At the r²SCAN+rVV10 level, the (0001) surface of barium copper antimonide BaCuSb (P63/mmc, no. 194) (outermost layer a half-occupied layer of Ba, subsurface CuSb) shows an electron work function of 1.61 eV.
At the r2SCAN meta-GGA level, the (110) surface of barium palladium germanide Ba2Pd5Ge4 (Cmce, no. 64) (outermost layer Pd, subsurface Ge and Ba) shows an electron work function of 3.33 eV.
According to r2SCAN meta-GGA, the (100) surface of Remeika phase Sn13Rh4La3 (outermost layer a half-occupied layer of Sn, subsurface La2Sn5) has an electron work function of 3.83 eV.
According to r2SCAN meta-GGA, the (001) surface of Ba-Pd-In compound Ba2Pd5In4 (Fmmm, no. 69) (outermost layer Ba, subsurface 2 In) has an electron work function of 3.55 eV.
At the r2SCAN meta-GGA level, the (100) surface of Ti4Cu2O (Fd-3m) (ending in half a plane of Ti2O2 over 2 Cu) shows an electron work function of 3.65 eV.
According to r2SCAN meta-GGA, the (100) surface of Rh2CuGe (Fm-3m) (ending in half a plane of Rh over CuGe) has an electron work function of 4.10 eV.
According to r2SCAN meta-GGA, the (110) surface of Sc2Cr3Si4 (P41212) (ending in Sc4CrSi4 over 2 Si) has an electron work function of 4.12 eV.
According to r2SCAN meta-GGA, the (010) surface of MgIrP (P21/c) (ending in MgIrP over MgIrP) has an electron work function of 4.12 eV.